Relaxed structures from a DFT study of Ni(CH2CHCH2)2 adsorbed on Ni/Si-terminated NiSi(111) precovered with 7.8 Ni per nm²

They can include metastable forms and reference structures, such as a clean host or a free molecule. Learned potentials proposed many of the starting structures, and made any amorphous part.

A slab (C6H10Ni52Si48), relaxed in rev-vdW-DF2 with the first 51 atoms held:
116
Lattice="12.2077 0 0 -3.6401 9.4845 0 0 0 25" pbc="T T F"
Si 10.925 0.632 6
Si 5.643 3.794 6
Si 0.36 6.955 6
Ni 10.224 2.833 6.214
Ni 4.942 5.995 6.214
Ni -0.341 9.156 6.214
Si 5.426 0.475 6.349
Si 0.144 3.637 6.349
Si 7.069 6.798 6.349
Si 1.746 1.488 6.425
Si 8.671 4.65 6.425
Si 3.389 7.811 6.425
Ni 3.874 2.291 6.56
Ni -1.409 5.453 6.56
Ni 5.516 8.614 6.56
Si 8.455 1.331 6.774
Si 3.172 4.492 6.774
Si -2.11 7.654 6.774
Ni 6.365 2.25 7.511
Ni 1.083 5.412 7.511
Ni 8.008 8.573 7.511
Ni -0.119 1.743 7.78
Ni 6.806 4.905 7.78
Ni 1.523 8.066 7.78
Si 9.998 2.662 8.517
Si 4.716 5.824 8.517
Si -0.567 8.985 8.517
Ni 2.372 1.702 8.731
Ni 9.297 4.863 8.731
Ni 4.015 8.025 8.731
Si 6.102 0.357 8.942
Si 4.499 2.505 8.866
Si 0.82 3.518 8.942
Si -0.783 5.667 8.866
Si 7.745 6.68 8.942
Si 6.142 8.828 8.866
Ni 8.229 1.16 9.077
Ni 2.947 4.321 9.077
Ni -2.336 7.483 9.077
Si 0.603 0.2 9.291
Si 7.528 3.361 9.291
Si 2.246 6.522 9.291
Ni 10.721 1.119 10.028
Ni 5.438 4.28 10.028
Ni 0.156 7.441 10.028
Ni 4.236 0.612 10.296
Ni -1.046 3.773 10.296
Ni 5.879 6.934 10.296
Si 2.147 1.531 11.033
Si 9.072 4.692 11.033
Si 3.789 7.854 11.033
Ni 1.453 3.734 11.221
Ni 8.367 6.893 11.231
Ni 6.722 0.571 11.254
Si 8.85 1.383 11.41
Si 5.214 2.388 11.434
Si -0.073 5.543 11.437
Si -1.706 7.69 11.425
Si 6.835 8.705 11.422
Si 3.595 4.525 11.456
Ni 0.398 0.041 11.596
Ni 7.331 3.214 11.636
Ni 2.048 6.35 11.61
Si -0.348 2.234 11.787
Si 6.57 5.398 11.806
Si 1.285 8.549 11.802
Ni 9.766 3.156 12.579
Ni 4.472 6.304 12.614
Ni -0.806 9.468 12.576
Ni 3.369 2.567 12.74
Ni -1.936 5.729 12.732
Ni 4.967 8.89 12.775
Si 6.44 0.26 13.548
Si 1.144 3.512 13.489
Si 8.133 6.634 13.527
Ni 7.443 8.871 13.629
Ni 5.823 2.466 13.702
Ni 0.458 5.723 13.714
Si 9.577 1.173 13.879
Si 0.956 0.227 13.99
Ni -0.507 1.973 14.007
Ni 6.392 5.098 14.03
Si 2.561 6.525 13.993
Si -1.066 7.417 14.016
Ni 1.069 8.264 14.015
Si 4.323 4.14 14.132
Si 7.87 3.325 14.154
Si 4.135 1.045 14.432
Si -1.132 4.243 14.441
Si 5.842 7.364 14.388
Ni 2.088 2.005 14.818
Ni 9.016 5.119 14.862
Ni 2.342 4.507 15.048
Ni 3.691 8.284 14.998
Ni 7.698 1.239 15.173
Ni 9.199 7.781 15.197
Ni 9.686 2.78 15.404
Ni 4.335 6.023 15.378
Ni -0.992 9.151 15.429
Ni 6.11 9.252 15.677
C 7.534 0.092 16.941
C 3.157 8.341 16.93
H 2.062 8.407 16.917
H 6.923 1.001 17.125
C 3.75 7.031 17.074
C -2.285 8.11 17.088
C 8.516 7.86 17.178
C 7.486 8.859 17.164
H 11.478 0.41 17.278
H 3.05 6.259 17.424
H 8.206 6.832 17.404
H -1.623 7.303 17.416
H -1.944 9.126 17.373
H 8.457 0.103 17.538
H 4.733 7.002 17.566
H 6.635 8.594 17.814

A slab (C6H10Ni52Si48), relaxed in rev-vdW-DF2 with the first 51 atoms held:
116
Lattice="12.2077 0 0 -3.6401 9.4845 0 0 0 25" pbc="T T F"
Si 10.925 0.632 6
Si 5.643 3.794 6
Si 0.36 6.955 6
Ni 10.224 2.833 6.214
Ni 4.942 5.995 6.214
Ni -0.341 9.156 6.214
Si 5.426 0.475 6.349
Si 0.144 3.637 6.349
Si 7.069 6.798 6.349
Si 1.746 1.488 6.425
Si 8.671 4.65 6.425
Si 3.389 7.811 6.425
Ni 3.874 2.291 6.56
Ni -1.409 5.453 6.56
Ni 5.516 8.614 6.56
Si 8.455 1.331 6.774
Si 3.172 4.492 6.774
Si -2.11 7.654 6.774
Ni 6.365 2.25 7.511
Ni 1.083 5.412 7.511
Ni 8.008 8.573 7.511
Ni -0.119 1.743 7.78
Ni 6.806 4.905 7.78
Ni 1.523 8.066 7.78
Si 9.998 2.662 8.517
Si 4.716 5.824 8.517
Si -0.567 8.985 8.517
Ni 2.372 1.702 8.731
Ni 9.297 4.863 8.731
Ni 4.015 8.025 8.731
Si 6.102 0.357 8.942
Si 4.499 2.505 8.866
Si 0.82 3.518 8.942
Si -0.783 5.667 8.866
Si 7.745 6.68 8.942
Si 6.142 8.828 8.866
Ni 8.229 1.16 9.077
Ni 2.947 4.321 9.077
Ni -2.336 7.483 9.077
Si 0.603 0.2 9.291
Si 7.528 3.361 9.291
Si 2.246 6.522 9.291
Ni 10.721 1.119 10.028
Ni 5.438 4.28 10.028
Ni 0.156 7.441 10.028
Ni 4.236 0.612 10.296
Ni -1.046 3.773 10.296
Ni 5.879 6.934 10.296
Si 2.147 1.531 11.033
Si 9.072 4.692 11.033
Si 3.789 7.854 11.033
Ni 6.728 0.579 11.242
Ni 1.445 3.732 11.249
Ni 8.371 6.913 11.24
Si 8.86 1.385 11.423
Si 5.212 2.387 11.421
Si 3.579 4.544 11.427
Si -0.061 5.539 11.437
Si -1.697 7.681 11.437
Si 6.849 8.719 11.403
Ni 0.415 0.037 11.601
Ni 7.332 3.215 11.643
Ni 2.052 6.365 11.626
Si -0.344 2.235 11.803
Si 6.584 5.413 11.772
Si 1.291 8.551 11.783
Ni 9.77 3.126 12.587
Ni -0.809 9.456 12.616
Ni 3.356 2.55 12.728
Ni -1.924 5.689 12.735
Ni 4.457 6.311 12.668
Ni 4.994 8.918 12.722
Si 6.406 0.263 13.518
Si 8.138 6.605 13.543
Si 1.194 3.483 13.57
Ni 7.459 8.818 13.627
Ni 5.796 2.47 13.679
Ni 0.504 5.659 13.72
Si 4.337 4.211 13.9
Ni 6.442 5.023 13.945
Si 0.943 0.15 14.025
Si 9.635 1.043 14.028
Ni -0.497 1.928 14.015
Si -1.042 7.352 13.999
Ni 1.073 8.23 13.987
Si 7.882 3.282 14.106
Si 2.557 6.499 14.098
Si 5.79 7.441 14.322
Si 4.163 1.04 14.427
Si -1.129 4.19 14.426
Ni 2.103 1.919 14.814
Ni 3.733 8.235 14.803
Ni 9 5.073 14.868
Ni 7.693 1.236 15.062
Ni 2.504 4.496 15.171
Ni 9.239 7.643 15.252
Ni 9.651 2.768 15.406
Ni 4.548 5.909 15.428
Ni -0.943 9.104 15.399
Ni 7.086 6.558 15.878
H 3.996 3.52 17.041
C 3.434 4.46 16.991
C 8.554 7.511 17.217
C -2.233 7.772 17.198
C 4.142 5.658 17.347
C 5.579 5.763 17.319
H -1.57 6.911 17.339
C -1.625 9.079 17.264
H 2.394 4.392 17.367
H 6.137 4.824 17.43
H 1.345 0.435 17.48
H 7.919 8.351 17.527
H 3.56 6.513 17.71
H 8.319 6.55 17.707
H -0.66 9.143 17.784
H 5.965 6.609 17.901

A slab (C6H10Ni52Si48), relaxed in rev-vdW-DF2 with the first 51 atoms held:
116
Lattice="12.2077 0 0 -3.6401 9.4845 0 0 0 25" pbc="T T F"
Si 10.925 0.632 6
Si 5.643 3.794 6
Si 0.36 6.955 6
Ni 10.224 2.833 6.214
Ni 4.942 5.995 6.214
Ni -0.341 9.156 6.214
Si 5.426 0.475 6.349
Si 0.144 3.637 6.349
Si 7.069 6.798 6.349
Si 1.746 1.488 6.425
Si 8.671 4.65 6.425
Si 3.389 7.811 6.425
Ni 3.874 2.291 6.56
Ni -1.409 5.453 6.56
Ni 5.516 8.614 6.56
Si 8.455 1.331 6.774
Si 3.172 4.492 6.774
Si -2.11 7.654 6.774
Ni 6.365 2.25 7.511
Ni 1.083 5.412 7.511
Ni 8.008 8.573 7.511
Ni -0.119 1.743 7.78
Ni 6.806 4.905 7.78
Ni 1.523 8.066 7.78
Si 9.998 2.662 8.517
Si 4.716 5.824 8.517
Si -0.567 8.985 8.517
Ni 2.372 1.702 8.731
Ni 9.297 4.863 8.731
Ni 4.015 8.025 8.731
Si 6.102 0.357 8.942
Si 4.499 2.505 8.866
Si 0.82 3.518 8.942
Si -0.783 5.667 8.866
Si 7.745 6.68 8.942
Si 6.142 8.828 8.866
Ni 8.229 1.16 9.077
Ni 2.947 4.321 9.077
Ni -2.336 7.483 9.077
Si 0.603 0.2 9.291
Si 7.528 3.361 9.291
Si 2.246 6.522 9.291
Ni 10.721 1.119 10.028
Ni 5.438 4.28 10.028
Ni 0.156 7.441 10.028
Ni 4.236 0.612 10.296
Ni -1.046 3.773 10.296
Ni 5.879 6.934 10.296
Si 2.147 1.531 11.033
Si 9.072 4.692 11.033
Si 3.789 7.854 11.033
Ni 6.734 0.579 11.236
Ni 1.443 3.734 11.251
Ni 8.366 6.903 11.251
Si 8.866 1.381 11.438
Si 5.205 2.387 11.426
Si 3.574 4.55 11.411
Si -0.066 5.54 11.435
Si -1.701 7.684 11.428
Si 6.856 8.716 11.41
Ni 0.419 0.039 11.608
Ni 7.329 3.21 11.639
Ni 2.046 6.368 11.624
Si -0.357 2.232 11.8
Si 6.575 5.404 11.791
Si 1.293 8.557 11.778
Ni 9.751 3.14 12.604
Ni 4.485 6.315 12.62
Ni -0.803 9.455 12.606
Ni 3.342 2.559 12.742
Ni -1.926 5.705 12.735
Ni 5.01 8.898 12.727
Si 6.428 0.27 13.511
Si 1.179 3.453 13.559
Si 8.16 6.633 13.553
Ni 7.476 8.826 13.635
Ni 5.775 2.476 13.679
Ni 0.495 5.648 13.696
Si 4.335 4.255 13.875
Ni -0.524 1.919 14.005
Ni 6.447 5.035 13.992
Si -0.993 7.372 13.956
Ni 1.13 8.2 13.976
Si 0.966 0.209 14.053
Si 9.616 1.001 14.059
Si 7.857 3.255 14.119
Si 2.577 6.417 14.067
Si 4.158 1.016 14.394
Si -1.119 4.183 14.42
Si 5.79 7.426 14.409
Ni 9.007 5.035 14.827
Ni 3.717 8.206 14.781
Ni 2.122 1.973 14.929
Ni 7.673 1.219 15.095
Ni 2.482 4.397 15.168
Ni -2.902 7.685 15.236
Ni 9.655 2.748 15.393
Ni 4.43 5.88 15.426
Ni -0.914 9.067 15.383
Ni 7.263 6.515 15.795
C 2.196 3.202 16.899
C -1.897 8.133 17.034
H 2.943 2.413 17.078
H 8.485 9.292 17.136
H 1.165 2.936 17.152
C 2.596 4.54 17.184
C 3.961 5.016 17.188
C 8.895 8.277 17.198
H 4.741 4.251 17.296
H -1.301 9.046 17.295
H -1.431 7.202 17.375
H 1.818 5.259 17.469
C 7.977 7.222 17.498
H 4.139 5.92 17.79
H 8.405 6.306 17.934
H 7.018 7.533 17.937

A slab (C6H10Ni52Si48), relaxed in rev-vdW-DF2 with the first 51 atoms held:
116
Lattice="12.2077 0 0 -3.6401 9.4845 0 0 0 25" pbc="T T F"
Si 10.925 0.632 6
Si 5.643 3.794 6
Si 0.36 6.955 6
Ni 10.224 2.833 6.214
Ni 4.942 5.995 6.214
Ni -0.341 9.156 6.214
Si 5.426 0.475 6.349
Si 0.144 3.637 6.349
Si 7.069 6.798 6.349
Si 1.746 1.488 6.425
Si 8.671 4.65 6.425
Si 3.389 7.811 6.425
Ni 3.874 2.291 6.56
Ni -1.409 5.453 6.56
Ni 5.516 8.614 6.56
Si 8.455 1.331 6.774
Si 3.172 4.492 6.774
Si -2.11 7.654 6.774
Ni 6.365 2.25 7.511
Ni 1.083 5.412 7.511
Ni 8.008 8.573 7.511
Ni -0.119 1.743 7.78
Ni 6.806 4.905 7.78
Ni 1.523 8.066 7.78
Si 9.998 2.662 8.517
Si 4.716 5.824 8.517
Si -0.567 8.985 8.517
Ni 2.372 1.702 8.731
Ni 9.297 4.863 8.731
Ni 4.015 8.025 8.731
Si 6.102 0.357 8.942
Si 4.499 2.505 8.866
Si 0.82 3.518 8.942
Si -0.783 5.667 8.866
Si 7.745 6.68 8.942
Si 6.142 8.828 8.866
Ni 8.229 1.16 9.077
Ni 2.947 4.321 9.077
Ni -2.336 7.483 9.077
Si 0.603 0.2 9.291
Si 7.528 3.361 9.291
Si 2.246 6.522 9.291
Ni 10.721 1.119 10.028
Ni 5.438 4.28 10.028
Ni 0.156 7.441 10.028
Ni 4.236 0.612 10.296
Ni -1.046 3.773 10.296
Ni 5.879 6.934 10.296
Si 2.147 1.531 11.033
Si 9.072 4.692 11.033
Si 3.789 7.854 11.033
Ni 6.718 0.56 11.232
Ni 8.375 6.9 11.221
Ni 1.446 3.745 11.258
Si 8.845 1.366 11.419
Si 5.222 2.379 11.426
Si 3.59 4.527 11.445
Si -0.08 5.561 11.395
Si 6.823 8.706 11.45
Si -1.69 7.683 11.481
Ni 0.401 0.022 11.614
Ni 7.332 3.208 11.63
Ni 2.047 6.356 11.622
Si -0.338 2.226 11.777
Si 6.575 5.398 11.778
Si 1.259 8.548 11.805
Ni 2.822 0.007 12.58
Ni 9.782 3.131 12.566
Ni 4.476 6.3 12.599
Ni 3.372 2.543 12.741
Ni -1.904 5.713 12.716
Ni 4.953 8.895 12.818
Si 6.445 0.206 13.52
Si 1.23 3.393 13.544
Si 8.104 6.583 13.486
Ni 0.554 5.553 13.619
Ni 5.824 2.43 13.675
Ni 7.429 8.802 13.689
Si 9.649 1.093 13.913
Ni -0.476 1.883 13.973
Si 4.329 4.138 14.038
Ni 6.435 5.029 13.971
Ni 1.088 8.112 13.979
Si 0.948 0.129 14.051
Si 7.89 3.286 14.094
Si 2.613 6.367 14.057
Si 4.192 0.958 14.346
Si -1.092 4.157 14.396
Si 5.827 7.343 14.389
Si -0.945 6.972 14.473
Ni 9.084 5.113 14.825
Ni 2.157 1.935 14.925
Ni 3.669 8.191 14.943
Ni 7.771 1.178 15.104
Ni 9.242 7.599 15.099
Ni -0.909 9.028 15.231
Ni 2.391 4.401 15.286
Ni 4.485 5.89 15.339
Ni 9.668 2.775 15.365
Ni 2.529 6.629 16.413
C 1.677 3.008 16.711
H 2.018 1.946 16.849
H 0.592 3.128 16.785
C 3.029 8.587 16.855
H 2.078 9.139 16.876
C 4.205 9.466 16.905
C 7.817 1.39 17.092
H 5.173 8.974 17.052
H 6.87 1.905 17.288
C 2.502 3.995 17.317
H 8.697 1.868 17.54
H 3.535 3.721 17.557
H 3.067 7.827 17.7
C 2.031 5.282 17.774
H 0.938 5.377 17.871
H 2.58 5.683 18.639

A slab (C6H10Ni52Si48), relaxed in rev-vdW-DF2 with the first 51 atoms held:
116
Lattice="12.2077 0 0 -3.6401 9.4845 0 0 0 25" pbc="T T F"
Si 10.925 0.632 6
Si 5.643 3.794 6
Si 0.36 6.955 6
Ni 10.224 2.833 6.214
Ni 4.942 5.995 6.214
Ni -0.341 9.156 6.214
Si 5.426 0.475 6.349
Si 0.144 3.637 6.349
Si 7.069 6.798 6.349
Si 1.746 1.488 6.425
Si 8.671 4.65 6.425
Si 3.389 7.811 6.425
Ni 3.874 2.291 6.56
Ni -1.409 5.453 6.56
Ni 5.516 8.614 6.56
Si 8.455 1.331 6.774
Si 3.172 4.492 6.774
Si -2.11 7.654 6.774
Ni 6.365 2.25 7.511
Ni 1.083 5.412 7.511
Ni 8.008 8.573 7.511
Ni -0.119 1.743 7.78
Ni 6.806 4.905 7.78
Ni 1.523 8.066 7.78
Si 9.998 2.662 8.517
Si 4.716 5.824 8.517
Si -0.567 8.985 8.517
Ni 2.372 1.702 8.731
Ni 9.297 4.863 8.731
Ni 4.015 8.025 8.731
Si 6.102 0.357 8.942
Si 4.499 2.505 8.866
Si 0.82 3.518 8.942
Si -0.783 5.667 8.866
Si 7.745 6.68 8.942
Si 6.142 8.828 8.866
Ni 8.229 1.16 9.077
Ni 2.947 4.321 9.077
Ni -2.336 7.483 9.077
Si 0.603 0.2 9.291
Si 7.528 3.361 9.291
Si 2.246 6.522 9.291
Ni 10.721 1.119 10.028
Ni 5.438 4.28 10.028
Ni 0.156 7.441 10.028
Ni 4.236 0.612 10.296
Ni -1.046 3.773 10.296
Ni 5.879 6.934 10.296
Si 2.147 1.531 11.033
Si 9.072 4.692 11.033
Si 3.789 7.854 11.033
Ni 6.735 0.573 11.221
Ni 1.441 3.732 11.232
Ni 8.365 6.894 11.254
Si 5.209 2.381 11.438
Si 3.577 4.528 11.426
Si -0.09 5.544 11.421
Si -1.716 7.706 11.41
Si 6.856 8.711 11.434
Si 8.878 1.363 11.456
Ni 0.406 0.052 11.636
Ni 7.331 3.189 11.61
Ni 2.041 6.364 11.595
Si -0.355 2.236 11.806
Si 6.568 5.387 11.802
Si 1.294 8.557 11.787
Ni 9.754 3.142 12.614
Ni 4.476 6.307 12.576
Ni -0.8 9.479 12.579
Ni 3.346 2.567 12.732
Ni 5.011 8.89 12.74
Ni -1.958 5.729 12.775
Si 6.425 0.35 13.489
Si 1.208 3.472 13.528
Si 8.082 6.583 13.548
Ni 0.519 5.709 13.627
Ni 5.739 2.561 13.715
Ni 7.464 8.789 13.701
Si -0.99 7.496 13.878
Ni -0.535 1.936 14.03
Si 7.843 3.364 13.992
Si 4.215 4.255 14.018
Ni 6.351 5.103 14.014
Si 2.598 6.55 13.99
Ni 1.135 8.295 14.007
Si 9.604 0.978 14.132
Si 0.943 0.162 14.155
Si 4.15 1.081 14.442
Si -1.085 4.202 14.388
Si 5.777 7.368 14.431
Ni 3.729 8.328 14.818
Ni 2.09 1.957 14.862
Ni 7.623 1.346 15.047
Ni 8.973 5.124 15
Ni 2.272 4.621 15.199
Ni -2.87 7.561 15.174
Ni 9.616 2.862 15.379
Ni 4.291 5.99 15.428
Ni -0.881 9.101 15.404
Ni -0.812 6.09 15.673
H 7.323 5.204 16.903
C 8.419 5.155 16.927
C 9.139 6.4 16.938
C 9.029 3.854 17.081
C 2.985 4.939 17.093
H 8.515 7.301 17.111
C 1.576 4.703 17.18
C 0.555 5.711 17.164
H 0.915 6.744 17.28
H 8.341 3.073 17.434
H 1.255 3.677 17.402
H 3.639 4.125 17.42
H 3.337 5.951 17.377
H -2.148 6.424 17.535
H 10.012 3.841 17.575
H -0.3 5.453 17.812
